Simulation summary

At the DFT (r2SCAN) level, Fe substituting for Ir in TaIrNiZn (space group I-4m2) (1 in 8) shows a length of lattice vector a of 3.897 Å, a c of 7.230 Å, a mean distance between the dopant and its 12 nearest neighbours of 2.649 Å and a ΔV/V (per-atom volumes) of -0.994 %. At the hybrid DFT (HSE06) level, a (111)-oriented Cs2PoI6 surface (space group No. 225) (slab thickness = 13.5 Å) shows a surface formation energy of 0.04 J m⁻². At the vdW-DF3-opt2 level, SiGeS2 (space group Cm) (remark: doubtful: it includes the strain energy of another functional's geometry) shows a formation energy referenced to the Cmc21 phases of SiS and GeS of 13.78 meV atom⁻¹. According to DFT (r2SCAN), an As_Ga center in Mn2CoGa (space group No. 216) (substitution level 1/8) has a length of lattice vector a of 5.910 Å, a mean distance between the dopant and its 8 nearest neighbours of 2.542 Å and a ΔV/V (per-atom volumes) of 0.892 %.